Calculated properties

Task: estimate the r2SCAN with HSE06's shift result for glassy In2O3-SnO2-WO3-SiO2 (26.8 mol% SnO2, 19.7 mol% WO3 and 12.7 mol% SiO2, balance In2O3) (remark: a learned potential made the glass).
Answer: calculated Tauc gap 3.185 eV and n at 633 nm 2.013